formula & space group & system & functional & remark & specific surface energy [J m⁻²] \\
\hline
orthorhombic GaNbGe(010) slab & Cmcm & - & r²SCAN+rVV10 & - & 1.42 \\
orthorhombic TlO$_{2}$H(100) slab & Pnma & - & r2SCAN & - & 0.48 \\
tetragonal In$_{8}$AgLa$_{2}$(100) slab & P4/mmm & - & r2SCAN & - & 0.75 \\
spinel Zn2SnO4 & Fd-3m & (310) surface & r2SCAN & - & 1.31 \\
tetragonal Ce$_{2}$SbTe(110) slab & P4/mmm & - & r²SCAN+rVV10 & - & 0.60 \\
C14 Mg$_{2}$Sr(0001) slab & P6$_{3}$/mmc & - & r2SCAN & - & 0.68 \\
K2CuCl5 & I4mm & (301) surface & r²SCAN+rVV10 & - & 0.25 \\
trigonal MnCu$_{16}$Ca$_{7}$S$_{16}$(0001) slab & P-3m1 & - & r2SCAN & - & 0.43 \\
tetragonal Sn$_{4}$Pd$_{8}$DyLi$_{3}$(100) slab & P4/mmm & - & r2SCAN & - & 0.94 \\
monoclinic Li$_{2}$GeN$_{2}$(100) slab & P2$_{1}$/c & - & r2SCAN & - & 0.61 \\
tetragonal ZnCdSi$_{2}$As$_{4}$(101) slab & I-4 & - & r²SCAN+rVV10 & - & 0.86 \\
triclinic RhNi$_{15}$Si$_{8}$O$_{32}$(11-1) slab & P-1 & alternate slab termination & r²SCAN+U & may be polar & 1.82 \\
Y5Mo2O12 & C2/m & (11-2) surface & r2SCAN & - & 1.00 \\
beta-Pd$_{3}$Nb(001) slab & Pmmn & - & r2SCAN & - & 1.96 \\
tetragonal GaNaTe2(211) slab & I4/mcm & - & r²SCAN+rVV10 & - & 0.36 \\
cubic CaBa$_{2}$SeO$_{6}$(111) slab & Fm-3m & - & r2SCAN & - & 1.24 \\
tetragonal AlZn$_{2}$AgS$_{4}$(110) slab & I-42m & - & r2SCAN & - & 0.55 \\
tetragonal Pd$_{6}$TaHf(112) slab & P4/mmm & - & r2SCAN & - & 1.93 \\
tetragonal Zr$_{2}$Si(103) slab & I4/mcm & - & PBEsol & - & 2.35 \\
monoclinic ZnBa$_{2}$O$_{3}$(010) slab & C2/c & - & r2SCAN & - & 0.63 \\
zircon-type NbBO$_{4}$(101) slab & - & - & r2SCAN & - & 0.90 \\
tetragonal Au$_{2}$CdSiO$_{4}$(121) slab & I-4 & - & r2SCAN & perhaps lowered by a distortion & 0.18 \\
tetragonal ReCr$_{4}$(120) slab & I4/m & - & r2SCAN & - & 2.67 \\
tetragonal PbBeP$_{2}$(101) slab & I-42d & - & r2SCAN & - & 0.75 \\